DFT-PBEsol gives BAlNSb (R3m) (at 4 GPa) an a of 2.786 Å, a c-axis lattice parameter of 23.35 Å, a theoretical density of 5.509 g/cm^3 and a mean nearest-neighbor separation of 1.955 Å.
DFT-PBEsol predicts that CuNiCo (Imm2) has a D(E) averaged from about 0.2 eV below to about 0.2 eV above E$_{F}$ of 1.195 states/eV per atom, an average electron speed at the Fermi level of 2.316 10⁵ m/s, a spin polarization near the Fermi level of -73.29 % and a largest local spin magnetic moment μ$_{spin}$ of 1.634 Bohr magnetons.
In experiments on unstrained NbNaS2 (P63/mmc), a = 3.336, c = 14.52 Å. DFT-PBE predicts that NbNaS$_{2}$ (P6$_{3}$/mmc) (+1.5% biaxial strain in the (10-10) plane) has a c-axis lattice parameter of 14.48 Å, a theoretical density of 4.049 g/cm^3, a mean nearest-neighbor separation of 2.596 Å, a shortest S–neighbor distance in the first coordination shell of 2.509 Å, a longest S–X distance (X = first-shell neighbor) of 2.526 Å and a relative change in the (10$\bar{1}$0) interplanar spacing of -0.746 %.
PBE+D3(BJ) predicts that GaIn$_{3}$Te$_{2}$Se$_{2}$ (P3m1) (+1.6% biaxial strain in the (0001) plane) has a relative change in the (0001) interplanar spacing of -1.152 %.